Ge(111), with one H on each top Ge atom, after replacing 2.4 H per nm² by F, 1.25 nm² cell; HSE06//r²SCAN+rVV10 (remark: r2SCAN+rVV10 missed its lab check on level shifts); vacuum-level shift ΔE_vac from the unmodified surface, with the slab-interior potential as reference 0.96 eV